{"compound": "theta-TaN", "space_group": "P-6m2", "system": "(10-11)-oriented single crystal, current direction [-12-10], completely diffuse boundary scattering at the surfaces", "method": "r2SCAN + a Boltzmann size-effect model", "remark": "not checked against measurements; its bulk resistivity comes from a calculation that missed its lab check", "resistivity of a 5 nm wide square wire at 295 K [μΩ-cm]": 378, "resistivity of a 10 nm wide square wire at 295 K [μΩ-cm]": 211, "resistivity of a 20 nm wide square wire at 295 K [μΩ-cm]": 124}